First-principles data

r2SCAN predicts that Fe3GaSi2 (space group P6/mmm) (-0.8% biaxial strain in the (0001) plane) has a net moment of 0.00 μB/atom.

HSE06 gives NiSnF₆ (space group R3̄, no. 148) (pressure: 10 GPa) a net moment of 0.25 μB/atom.